DFT results

monoclinic S6TiZr in Pm, #6 was studied in r²SCAN + SOC, where its spin splitting of the valence band equals 0.00 meV and its conduction-band spin splitting Δc equals 0.00 meV.
Within r²SCAN+rVV10, monoclinic Ge2La6SbSe3 in C2/m, #12 is found to have a nearest-neighbour La–Ge distance of 3.04 Å, a nearest-neighbour La–Se distance of 3.08 Å and a nearest-neighbour La–Sb distance of 3.16 Å.
Within r2SCAN, tetragonal AlNb4Sb2 in I4/mcm, #140 is found to have a Nb 4d orbital occupancy per atom of 4.4, a Nb 4d-band center vs. EF (occupied states) of -2.17 eV, an Al 3p orbital occupancy per atom of 2.1, an Al 3p-band center vs. EF (occupied states) of -3.26 eV, a Sb 5s orbital occupancy per atom of 1.5 and a Sb 5s-band center vs. EF (occupied states) of -10.06 eV.
monoclinic Cs2Co(SO4)2·6H2O in P21/c, #14 was studied in r²SCAN+U, where its hole effective mass along the a axis equals 34 m_0.